Simulation summary

crystal, space group, system, functional, remark, result
cubic Y2O3, Ia-3, "Zn migration by the vacancy mechanism, path: the lowest for long-range travel, on Y's site, paired with a vacancy of Y, charge -4", r2SCAN, the pair may not be bound; a rival form or path lies close; not checked against measurements, "energy barrier to migration with the cell volume changed hydrostatically by +1.5% 2.503 eV; migration energy at -2% biaxial strain in the (001) plane for the most favorable orientation 1.920 eV; migration energy at +2% biaxial strain in the (001) plane for the most favorable orientation 2.347 eV; diffusion barrier for the most favourable orientation under uniaxial [110] loading, strain -1% 2.338 eV; diffusion barrier for the most favourable orientation under uniaxial [110] loading, strain +1% 2.397 eV"
"C2(ads) on (Al,Rh)-terminated RhAl(110) with preadsorbed Al (15.8 nm⁻²)", -, cell cross-section 1.01 nm^2, rev-vdW-DF2, the surface itself rearranges, nearest surface Al distance from adsorbate C 1.99 Å; intramolecular C–C bond length of the adsorbed species 1.29 Å
Ti diffusion along the (21-31) twin boundary in hcp Ru, -, -, RPBE, the same calculation in r2SCAN missed its lab check; may depend on the cell's width, "diffusion activation energy along [-12-1-3], including any defect formation 2.60 eV; activation energy including any defect formation (in the plane, perpendicular to [-12-1-3]) 2.78 eV; activation energy in the easiest direction minus the bulk value -2.13 eV; Qgb − Qv + E_seg (minimum over directions, E_seg < 0 for segregation) -2.61 eV"
interstitial B at the Σ11 (113)[1-10] symmetric tilt grain boundary in fluorite CoSi2, -, solute coverage 1.07 atoms/nm², r2SCAN, not checked against measurements; the solute's site lies off the boundary plane, "most-stable-site segregation energy, bulk CoSi2 same-site reference, negative when bound -0.01 eV"
a-In–Ga–Zn–O with cation ratio In:Ga:Zn = 1:3:6, -, "Zn atom (bonded to 4 O at 1.92 to 2.06 Å), defect-free, melt-quenched sample 5", LAK on r2SCAN geometries, "such values missed their lab check; a learned potential made the glass; the sign means little, as η is near 1", C_Q (e²qQ/h) of ⁶⁷Zn 14.9 MHz
Q³ α-cristobalite SiO2(101) surface (4.9 SiOH nm⁻²), -, "band of the symmetric Si-C stretch of CH3 bonded to Si (mixed with the symmetric Si-O stretch of O bonded to two Si; one mode per cell) at the reacting site before the step O-SiMe3* + WF6 → O-WF5* + SiMe3F (earlier: SiMe3(NMe2) binds at O-H and loses NMe2 as HNMe2), supercell cross-section 1.6 nm²", PBEsol, "not checked against measurements; less sure, as it couples to atoms that were held; rough, from few k-points", "infrared band strength per cell, summed over the two in-plane axes 9.0 km/mol"
Ti, P63/mmc, dissolved Be, optB86b-vdW on r2SCAN geometries, the same calculation in r2SCAN missed its lab check, "equilibrium Ea for interstitial diffusion, from the ground-state site 1.84 eV"
polar orthorhombic (Pca21) Hf0.75Zr0.25O2 with Gd on 6.25% of the cation sites and compensating vacancies on 1.56% of the O sites, -, "stress-free, one quasi-random Hf23Zr7Gd2O63 cell, uniform polarization reversal with the polar and spacer layers swapping roles", r2SCAN+rVV10, 4f levels left out, volume per cation site (TS) 33.72 Å³; calculated energy band gap (at the transition state) 4.23 eV
galena (PbS), Fm-3m, C on S's site, r2SCAN+rVV10 with HSE06 band edges, a charge may not be stable; a further charge may be stable; this method missed its lab check, highest stable charge q 2 e; lowest stable charge state -2 e
amorphous In-Zn-O with In:Zn = 1:2, -, "Zn atom (bonded to 4 O at 1.97 to 2.04 Å), defect-free, melt-quenched sample 5", r2SCAN with semicore states, such values missed their lab check; a learned potential made the glass, C_Q (e²qQ/h) of ⁶⁷Zn 22.6 MHz
diamond cubic Si, Fd-3m, "Te on Si's site next to interstitial F, charge 0, spin 1/2, about C3v symmetry, nucleus: Si with 3 Si at 2.34 Å and 1 Te at 2.61 Å, with the most spin, mean of 3 alike", PBEsol on HSE06 geometries, the cell is far too small for this state; sensitive to the k-mesh; the isotropic part lacks core polarization, A_iso(²⁹Si) -5.12 MHz; A_dip(²⁹Si) (A∥ = A_iso + 2A_dip) -5.01 MHz
alpha-Al2O3, R-3c, "C-F pair (C_O–F_O), lowest-energy structure taken separately for each charge", DD-r2SCAN, the supercell may bias an open shell's anisotropy; not checked against measurements, "rate of change of formation energy with (001) in-plane biaxial tensile strain at charge 0 -186 meV/%; strain sensitivity of the defect formation energy under [100] uniaxial tensile stress, signed minimum over orientations (q = 0) -76 meV/%; strain derivative of the defect formation energy for uniaxial stress along [100] (tensile strain positive), charge state 0, maximum over defect orientations -51 meV/%"
oxygen vacancy (V_O) close to the interface between amorphous Al2O3 and amorphous SiO2, -, "2.1 Å into the amorphous Al2O3 from interface 1, total charge +2, reaction: H in the O vacancy + H on a nearby anion → the vacancy + H2", r2SCAN, one path at one site in one model; an end point may not be fully relaxed; may include a change elsewhere in the stack; the reactants have a lower arrangement; only H's modes are counted; not checked against measurements, "ΔE_ZPE‡ (forward, H) -0.155 eV; ZPE correction to the forward barrier (D) -0.109 eV; zero-point energy correction to the reverse barrier for hydrogen -0.026 eV; change in reverse barrier height due to zero-point energy, D case -0.018 eV; ΔZPE of reaction for H -0.129 eV; ZPE correction to the reaction energy (D) -0.091 eV"
the aqueous reaction H2O2 + Cd(OH)(SeH)(H2O)2 → H2O + Cd(OH)(OSeH)(H2O)2, -, "undissociated molecules at 1 mol/L in pure water, no explicit solvent", DLPNO-CCSD(T)/CBS//B3LYP-D4 plus ωB97M-V/SMD solvation, checked against only a few measurements, free energy of reaction ΔGr (T = 25 °C) -132.8 kJ mol⁻¹
the reactant complex of the gas-phase reaction MoOCl4 + SiH3OSiOSiH3 → MoO(SiCl(OSiH3)2)Cl3, -, "singlet; second reactant: a molecular model of a twofold Si, which is a silylene; surface modeled: silica", PBE0-D3(BJ)//ωB97X-D3(BJ), not checked against measurements, H − H(separated reactants) at 298 K -59.4 kJ mol⁻¹
dissociation of SiH3CH3* into SiH2CH3* and H* on the Si-terminated (112) surface of tetragonal MoSi2 precovered with 16.9 Si/nm², -, cell cross-section 1.24 nm^2, RPBE//rev-vdW-DF2, the layer has a lower arrangement that the search missed; the surface itself rearranges; counts from the reactant's rearranged layer, "ETS relative to the gas-phase reactant 0.67 eV; change in transition-state energy from the clean surface, with both energies relative to the gas 0.03 eV"